MoTe<sub>8</sub>VW<sub>2</sub> [#44] | PBEsol+DMFT | max. long-lived d moment (PM state) 0.647 Bohr magnetons | maximum equal-time d-shell moment 2.005 Bohr magnetons
Ga5As4Sb [I-4], (100) surface, 13.6 Å film | r2SCAN | calculated minimum direct energy gap 1.275 eV
Ga<sub>3</sub>PtSn<sub>2</sub>Y<sub>3</sub> [#189] | SG4 | calculated E<sub>g</sub> 0.0 eV
Cu<sub>2</sub>In<sub>2</sub>Sn(001) surface [#15], 5.7 Å thin film | HSEsol | calculated E<sub>g</sub> 0.0 eV
ScHfTe4 [P2/m], sheet, 2 layers | HSE06+D3(BJ) | average DOS within approximately ±0.2 eV of the Fermi level 0.342 states/eV per atom
InPt<sub>4</sub> [#87] | mBEEF | average DOS within approximately ±0.2 eV of the Fermi level 1.066 states/eV per atom
BaBr<sub>2</sub>HgO<sub>2</sub>Pb [#8], substitutional Cu impurity at the Hg site, on 1 of 4 sublattice sites | r2SCAN | calculated largest spacing between adjacent energy levels near the Fermi level 2.046 eV | calculated energy gap between occupied and unoccupied states 0.806 eV
Cr<sub>5</sub>MgSe<sub>8</sub> [#216] | SevenNet-0 (machine-learned potential) | Hill-averaged shear modulus G<sub>H</sub> 20.38 GPa | polycrystalline Young's modulus (Hill) 55.34 GPa | C<sub>11</sub> 82.00 GPa | C<sub>12</sub> 56.13 GPa | C<sub>44</sub> 27.65 GPa | frequency of the highest optical mode at Γ in the computed cell 263.6 cm^-1